{"formula": "atomic S adsorbed on Ir(111), with a quarter layer of O in fcc hollows (2×2)", "case": "coverage 0.98 per nm²", "xc": "rev-vdW-DF2", "shortest bond from adsorbate S to surface Ir [Å]": 2.29}
{"formula": "am-InGaZnO₄", "case": "Zn atom (bonded to 5 O; 2.62 Å from the defect) at interstitial H (charge -1; as a hydroxyl; nearest metals Zn at 2.5 Å, Zn at 2.6 Å, In at 2.6 Å, In at 2.8 Å and Ga at 2.9 Å)", "xc": "r2SCAN", "remark": "such values missed their lab check; a learned potential made the glass; metals trap two of the electrons, and in HSE06 such forms are almost never as stable as charge +1; includes a lasting rearrangement of the glass", "quadrupole coupling C_Q of ⁶⁷Zn [MHz]": -6.2, "field-gradient asymmetry η": 0.41}
{"formula": "adsorbate-free Si(001)-(2x1)", "case": "band of the symmetric C-H stretch of CH3 bonded to Si (one mode per cell) at the reacting site after the step SiH3CH3(g) → SiH2CH3* + H* (at neighbouring atoms of two dimers in one row (bare Si and bare Ge)), 2.4 nm² surface cell", "xc": "rev-vdW-DF2", "remark": "not checked against measurements; the product may have lower forms", "infrared intensity (per cell, field normal to the surface) [km/mol]": 0.0}
{"formula": "regular Si-O bond near the interface of SiO2 on Si(001)", "case": "0.7 Å into the amorphous SiO2 from interface 1, total charge 0, reaction: among the atoms of Si-O + H2, a step that breaks H-H and forms Si-H and O-H", "xc": "RPBE", "remark": "one path at one site in one model; a more direct path may be much lower; not checked against measurements", "forward barrier [eV]": 2.09, "reverse barrier [eV]": 0.69}
{"formula": "hcp Ru (101̄2)[12̄10] symmetrical tilt grain boundary containing Mn", "case": "sitting substitutionally on Ru positions, solute excess counted as 5.84 solute atoms per nm²", "xc": "LDA + Landauer transport", "remark": "the same calculation in r2SCAN missed its lab check on pure metals' clean boundaries; the functionals differ widely on the added resistance; what a magnetic solute adds depends strongly on the functional; the functionals differ on the solute's moment; may not be converged; its magnetic state is unsure", "specific resistance of one spin channel alone (spin up) [fΩ m²]": 0.997, "specific resistance of one spin channel alone (spin down) [fΩ m²]": 0.997}
{"formula": "bare Mo(110) surface", "case": "Ti atom (in Cl2Ti; bonded to 2 Cl, and to 4 Mo of the surface) of reacted TiCl4 (split into Cl2Ti (on Mo) and 2 × Cl (on Mo)), at a coverage of 0.89/nm²", "xc": "r2SCAN+rVV10", "remark": "other products may be lower", "bond length Ti-Cl [Å]": 2.34, "shortest bond length Ti-Mo (to the surface) [Å]": 2.60, "longest bond length Ti-Mo (to the surface) [Å]": 3.01, "height above the adsorbate-free surface's top heavy atom [Å]": 2.1}
{"formula": "near-interfacial V_O defect with one H atom added, a-HfO₂ on a-In₃GaZn₂O₈", "case": "at a depth of 0.0 Å in amorphous HfO₂ from interface 2", "xc": "r2SCAN", "remark": "one site in one model; includes a wider rearrangement of the stack; a lower structure may be missing; the passivant doesn't stay bonded at the defect; not checked against measurements", "binding energy (positive if bound) relative to interstitial H 5.6 Å into the amorphous HfO2 (Fermi level at the VBM of amorphous In3GaZn2O8) [eV]": 0.14, "binding energy (positive if bound) relative to interstitial H 5.6 Å into the amorphous HfO2 (Fermi level at mid-gap of amorphous In3GaZn2O8) [eV]": 0.14, "binding energy (positive if bound) relative to interstitial H 5.6 Å into the amorphous HfO2 (Fermi level at the CBM of amorphous In3GaZn2O8) [eV]": 0.14}
{"formula": "SiO₂ (amorphous, 4.1 surface OH per nm²)", "case": "surface O atom (bonded to Si, and to Si of the adsorbate; 0.3 Å below the adsorbate-free surface's top heavy atom; one of 2 alike) beside the adsorbed product of the step O-H* + O-Si(nPr)Cl2* → (O)2Si(nPr)Cl* + HCl (earlier: Si(nPr)Cl3 binds at O-H and loses Cl as HCl), at a coverage of 0.69/nm²", "xc": "r2SCAN ΔSCF on r2SCAN+rVV10 geometries", "remark": "its lab check passed, but had no case like this; one small patch, and a learned potential made the glass; the surface is metastable, as it has a lower form; the product may have lower forms", "core-level O 1s binding energy (from the vacuum level of the adsorbate-free surface, calibrated to one measured line) [eV]": 538.27, "core-level O 1s binding-energy shift (relative to the substrate's own line) [eV]": 0.07, "initial-state part of the O 1s shift (relative to the substrate's own line) [eV]": 0.03, "final-state (screening) part of the O 1s shift (relative to the substrate's own line) [eV]": 0.04}
{"formula": "tetragonal ZrO₂", "sg": "P4₂/nmc", "case": "substitutional Pd on the Zr site (Pd_{Zr})", "xc": "DD-RSH-CAM", "remark": "less sure for a partly filled d or f shell; a charge may not be stable", "transition level above valence band (0/-1) [eV]": 2.86, "transition level below conduction band (0/-1) [eV]": 3.81, "transition level above valence band (-1/-2) [eV]": 2.94, "transition level below conduction band (-1/-2) [eV]": 3.73}
{"formula": "bond scission in adsorbed NHNH to give 2 NH* on Rh(111)", "xc": "optB88-vdW//rev-vdW-DF2", "remark": "not checked against measurements", "reaction energy (each species adsorbed separately) [eV]": -1.72}
{"formula": "isolated Na atom on suspended defect-free single-layer 2H-MoS₂, strained 4% biaxially in tension", "case": "adatom binding site, substrate supercell of 81 atoms", "xc": "r2SCAN+rVV10", "remark": "the spin state depends on the k-mesh", "highest filled level relative to the vacuum (on the atom's side) [eV]": -4.37, "lowest empty level relative to the vacuum (on the atom's side) [eV]": -4.27}
{"formula": "gaseous GaCl3(SMe2)", "case": "name: trichloro(dimethyl sulfide)gallium", "xc": "ωB97M-V//ωB97X-D3(BJ)", "S 3p share of the orbital emptied by vertical ionization [%]": 54, "Cl 3p share of the orbital emptied by vertical ionization [%]": 35, "H 1s share of the orbital emptied by vertical ionization [%]": 7, "root-mean-square radius of the orbital emptied by vertical ionization [Å]": 2.3}
{"formula": "Cu(111)/Si-terminated 3C-SiC(111) coincidence interface containing Al", "case": "area per solute 0.72 nm², supercell with 13:9 surface cells, rotation angle 13.9°, in-plane strains in SiC of -1.4% and -1.4%", "xc": "r2SCAN", "remark": "not checked against measurements; an idealized interface, with no sites tried inside the SiC; the conductor would break within itself first", "free-surface segregation energy from a substitutional site in bulk Cu (negative if bound) (solute on the Cu fracture surface) [eV]": -0.17}
{"formula": "Si2N2O", "sg": "Cmc21", "case": "interstitial H next to interstitial H, charge +1, spin 1/2, about C1 symmetry, nucleus: H with 1 N at 1.06 Å, part of the defect, 1.52 Å from the atom with the most spin", "xc": "PBEsol on HSE06 geometries", "remark": "this charge is never the stable one", "isotropic ¹H hyperfine coupling a [MHz]": -12.3, "axial ¹H hyperfine coupling b (A∥ = a + 2b) [MHz]": 26.0, "net spin on the atom (in its Voronoi cell) [electrons]": 0.060}
{"formula": "elementary step cyclo[C(CHCH₃)CHCHCHCH]* → cyclo[C(CCH₃)CHCHCHCH]* + H* on the Al/Ni-terminated NiAl(110) surface", "xc": "optB88-vdW//rev-vdW-DF2", "remark": "the same calculation in rev-vdW-DF2 missed its lab check", "activation barrier from the adsorbed reactant [eV]": 1.09, "energy of the transition state relative to the gas-phase reactant [eV]": -0.16}
{"formula": "gas-phase reaction Ti(SiH3)Cl3 → Ti(SiH3)Cl2 + Cl", "xc": "a collision-limit estimate on ωB97M-V//PBE0-D3(BJ)", "remark": "not checked against measurements", "log10 of an upper bound on the high-pressure rate constant in s⁻¹ (200 °C)": -26.4, "log10 of an upper bound on the high-pressure rate constant in s⁻¹ (300 °C)": -18.7, "log10 of an upper bound on the high-pressure rate constant in s⁻¹ (400 °C)": -13.3}
{"formula": "amorphous indium gallium zinc oxide with an atomic ratio of In:Ga:Zn = 5:1:3", "case": "O atom (bonded to 1 In, 1 Ga and 2 Zn; 2.67 Å from the defect) at interstitial H (charge -1; as a hydroxyl; nearest metals Ga at 2.4 Å, In at 2.4 Å, In at 2.7 Å, Ga at 2.9 Å and In at 2.9 Å)", "xc": "r2SCAN", "remark": "such values missed their lab check; a learned potential made the glass; the structure isn't a minimum in HSE06; metals trap two of the electrons, and in HSE06 such forms are almost never as stable as charge +1; includes a lasting rearrangement of the glass", "quadrupole coupling C_Q of ¹⁷O [MHz]": 3.11, "field-gradient asymmetry η": 0.55}
{"formula": "hydrogenated amorphous silicon carbide (SiC:H) with 42% H (modelled as Si40C44H60)", "case": "one Ar atom", "xc": "rev-vdW-DF2 on r2SCAN+rVV10 geometries", "remark": "not checked against measurements; the glass is a bond-switching model", "solution energy at the lowest site (from the free gas, negative if bound, median over 5 cells) [eV]": 0.08}
{"formula": "gas-phase reaction W(NMe2)6 + H2O → W(NMe2)5(OH) + HNMe2", "xc": "PBE0-D3(BJ)", "remark": "not checked against measurements; the barrier from the reactants' complex may be much higher", "activation enthalpy at 298 K (one step, from separated reactants) [kJ/mol]": 195.2, "activation entropy at 298 K and 1 bar (one step, from separated reactants) [J/(mol K)]": -164}
{"formula": "wurtzite-type ZnO with lithium substituted on 16.7% and aluminum on 16.7% of the cation sites", "case": "σ = 0, single SQS configuration, Zn₃₂Li₈Al₈O₄₈", "xc": "PBEsol", "remark": "the same calculation in r2SCAN+rVV10 missed its lab check", "optical permittivity perpendicular to c": 4.17, "optical permittivity along c": 4.28}
{"formula": "electron-attachment-induced C₂H₄ loss from gas-phase TaF₅(C₂H₄) giving TaF₅⁻", "xc": "ωB97M-V//ωB97X-D3(BJ)", "remark": "not checked against measurements", "thermochemical threshold energy at 0 K [eV]": -0.74}
{"formula": "clean (0001) surface of β-Si₃N₄", "case": "C atom (bonded to 3 H and Al) of intact adsorbed AlMe2Cl, at a coverage of 0.67/nm²", "xc": "r2SCAN ΔSCF on r2SCAN+rVV10 geometries", "remark": "its lab check passed, but had no case like this; the surface is metastable, as it has a lower form; at best metastable, as a reacted form is lower", "core-level C 1s binding energy (from the vacuum level of the adsorbate-free surface, calibrated to one measured line) [eV]": 290.13}
{"formula": "pristine Cu(111)", "case": "reaction [C4H9S]* + MoCl5 → Cl* + [C4H9S]MoCl4 at a full inhibitor layer of butanethiol (bound by BuSH → C4H9S* + ½ H2; 6.1 per nm²), less one molecule per cell,, surface cell area 1.48 nm²", "xc": "optB88-vdW//r2SCAN+rVV10", "remark": "not checked against measurements; the top may be a constrained point on the way into the layer", "transition-state energy (relative to the separated reactants) [eV]": -1.14}
{"formula": "amorphous Al2O3 with 7.2 OH per nm²", "case": "MoO2Br2 adsorbed on a full inhibitor layer of (dimethylamino)trimethylsilane (bound by SiMe3(NMe2) + H* → SiC3H9* + C2H7N; 2.7 per nm²), less one molecule per cell,, 1.11 nm² cell", "xc": "optB88-vdW//r2SCAN+rVV10", "remark": "not checked against measurements; one patch of a glass that a learned potential made; the slab has a lower form", "molecular adsorption energy (negative if bound) [eV]": -1.47}
{"formula": "gas-phase dissociative ionization e⁻ + GaMePh → GaMe + Ph⁺ + 2 e⁻", "xc": "B2GP-PLYP-D3(BJ)//ωB97X-D3(BJ)", "remark": "not checked against measurements", "thermochemical threshold energy at 0 K [eV]": 10.13}
{"formula": "the reaction CH3NCH2* → CH2NCH2* + H* on Si-terminated tetragonal WSi2(112)", "xc": "RPBE//rev-vdW-DF2", "remark": "not checked against measurements; the surface itself rearranges", "reaction energy (each species adsorbed separately) [eV]": -0.48}
{"formula": "wurtzite CoO(0001) with 5.7 bridging OH per nm² (a model of cobalt's native oxide)", "case": "reaction BuPO3H2 → O2P(OH)Bu* + H* (by O-H scission; BuPO3H2 = butylphosphonic acid), 1.40 nm² cell, gas at 10 Pa", "xc": "transition-state theory on optB88-vdW//r2SCAN+rVV10", "remark": "r2SCAN+rVV10 missed its lab check on sticking probabilities; an upper limit; no saddle was found; this method nearly closes the oxide's gap", "log10 of the reaction probability per collision (250 °C)": 0.0}
{"formula": "gas-phase reaction Ta(OEt)5 + H2 → TaH(OEt)4 + EtOH", "xc": "ωB97M(2)//PBE0-D3(BJ)", "remark": "not checked against measurements", "reaction enthalpy at 298 K [kJ/mol]": 125.9}
{"formula": "intermediate on the gas-phase potential energy surface for PtCl₂(CO)₂ + SiH₂Cl₂ → Pt(SiHCl₂)Cl(CO)₂ + HCl", "case": "multiplicity 1, with Pt–Cl (breaking) and Pt–Si (forming) as its only reacting bonds", "xc": "ωB97X-D3(BJ)", "entropy at 298 K and 1 bar relative to the separated reactants [J/(mol K)]": -163.1, "Pt-H distance (additional bond between the two reactants) [Å]": 1.55, "Pt-H Mayer bond order (additional bond between the two reactants)": 0.79, "Cl-Si distance (shorter additional bond between the two reactants) [Å]": 2.97, "Cl-Si Mayer bond order (shorter additional bond between the two reactants)": 0.14, "Cl-Si distance (longer additional bond between the two reactants) [Å]": 4.77}
{"formula": "lone Li atom on unsupported monolayer 1H-MoS₂ with one S vacancy on the upper face, under 2% in-plane biaxial tension", "xc": "HSE06+rVV10 on r2SCAN+rVV10 geometries", "remark": "the same calculation in r2SCAN+rVV10 missed its lab check", "binding energy (at its deepest site, against the free atom, positive if bound) [eV]": 3.03, "energy relative to the free atom (at the transition state for passing through) [eV]": 0.85, "energy relative to an adatom on the pristine sheet (at its deepest site) [eV]": -0.74, "energy relative to an adatom on the pristine sheet (at the transition state for passing through) [eV]": 3.14}
{"formula": "amorphous HfO2 between W(110) electrodes with 6.2 more O per nm²", "case": "W atom (bonded to 14 W at 2.73 to 3.21 Å; 4.5 Å into the electrode from the electrode's outer plane) in a stack", "xc": "LAK ΔSCF on r2SCAN geometries", "remark": "atoms' shifts narrowly missed their lab check; one small model of the interface; the stack has a lower, rebuilt form", "core-level W 4f7/2 binding energy (from the Fermi level, calibrated to one measured line) [eV]": 31.15, "core-level W 4f binding-energy shift (relative to the mean line inside the electrode) [eV]": -0.01}
{"formula": "isolated neutral P–Pt atom pair", "case": "energy: CM frame, scattering: classical, potential: repulsive part, state: lowest found", "xc": "scalar-relativistic ωB97M-V", "remark": "not checked against measurements", "momentum-transfer cross section (at 100 eV) [Å²]": 3.94, "momentum-transfer cross section (at 300 eV) [Å²]": 2.53, "momentum-transfer cross section (at 1000 eV) [Å²]": 1.35, "momentum-transfer cross section (at 3000 eV) [Å²]": 0.689}